DFT results

crystal & symmetry & system & theory & remark & result \\
\hline
diamond cubic silicon & - & (V_Si + Li_i) complex, overall spin moment 3 μB when the defect charge is 0, 2 μB when it is -1 & HSE06 & the spin is unsure; such values missed their lab check & emission width at 0 K (hole capture at charge -1) 0.13 eV \\
wurtzite GaN & P63mc & B on Ga's site next to a vacancy of Ga, net spin 1 μB at charge -2 and 0 μB at charge -3 & r2SCAN & such values missed their lab check & emission width at 0 K (hole capture at charge -3) 0.29 eV \\
monoclinic HfO2 & P21/c & Te on O's site, on the O site with 4 Hf neighbours at a mean 2.20 Å, net spin 0 μB at charge +4 and 1 μB at charge +3 & DD-r²SCAN & it has rearranged away from the named sites; one charge is never the lowest (negative U); an unsure charge correction; the host also self-traps holes; such values missed their lab check & emission width at 0 K (hole capture at charge +3) 0.55 eV \\
4H-silicon carbide & - & point defect Au_Si, at a hexagonal (h) Si lattice site, total spin moment 2 μB in the -1 charge state and 1 μB in the -2 charge state & HISS & such values missed their lab check & emission width at 0 K (electron capture at charge -1) 0.31 eV; emission width at 0 K (hole capture at charge -2) 0.31 eV \\
alpha-quartz SiO2 & P3221 & As on O's site, net spin 1 μB at charge 0 and 0 μB at charge -1 & HISS & a lower state was found; such values missed their lab check & emission width at 0 K (electron capture at charge 0) 0.61 eV; emission width at 0 K (hole capture at charge -1) 0.62 eV \\
β-Si3N4 & P63/m & Os on Si's site, net spin 1 μB at charge +1 and 0 μB at charge 0 & HISS & such values missed their lab check & emission width at 0 K (electron capture at charge +1) 0.51 eV; emission width at 0 K (hole capture at charge 0) 0.50 eV \\